Computed values

* RhZn3 [I4/mmm]: r²SCAN mass that the first step gives off as Zn 10.9 %
* RhZn5 [Immm]: r²SCAN mass that the first step gives off as Zn 30.4 %